compound	space group	functional	remark	result
Ac1 H4 Ir1	No. 15	DFT (r2SCAN)	-	electron effective mass at 8° from [10−1] 0.20 m_0; effective electron mass in the b direction 0.35 m_0; electron effective mass at 4° from [101] 1.1 m_0
Cu6 Ge1 S8 W1	No. 186	DFT (r2SCAN)	-	Bader volume averaged over Cu sites 13.5 Å^3; Bader volume averaged over Ge sites 13.3 Å^3; Bader volume averaged over W sites 13.6 Å^3; Bader volume averaged over S sites 24.3 Å^3
Co2(TeO3)F2	Pnma	hybrid DFT (HSE06)	-	max abs(m) in Co atomic spheres 2.63 Bohr magnetons
Ag5 Mg6 Sn1	No. 71	DFT (r2SCAN)	-	lightness in the CIE L*a*b* color space 91; a* -1; yellowness (b*) 0.00; CIE 1976 a,b chroma 1
In1 Mn1 Pd2	No. 225	DFT (r2SCAN)	metallic, and in good metals electrons carry most of the heat	Pugh ratio (K/G) 4.16; longitudinal wave velocity 4.30 km s⁻¹; speed of sound (transverse waves) 1.83 km s⁻¹; mean acoustic wave velocity 2.07 km s⁻¹; TD 244 K; minimum lattice thermal conductivity 0.69 W/(m·K)
Bi1 Np1 O8 Sc2	No. 65	r2SCAN shifted to the HSE06 gap	-	long-wavelength index of refraction 3.48; electronic dielectric constant 12.1; refractive index at 589 nm 1.54; long-wavelength birefringence 2.889; birefringence at 589 nm 2.864; energy at which direct absorption first reaches 1 per micrometre 1.12 eV
Au2 Pd2 V1	No. 139	DFT (r2SCAN)	-	EFG tensor eigenvalue Vzz for V 2.72 ×10²¹ V/m²; EFG asymmetry (V) 0.64; size of the V NMR quadrupolar coupling CQ 3.41 MHz; frequency of the uppermost V NQR line 0.700 MHz; EFG tensor eigenvalue Vzz for Pd -1.64 ×10²¹ V/m²; EFG asymmetry (Pd) 0.74
Cs2 F6 Tl1 Y1	No. 225	DFT (r2SCAN)	-	dNN(Y–F) 2.16 Å; dNN(Tl–F) 2.66 Å; dNN(Cs–F) 3.42 Å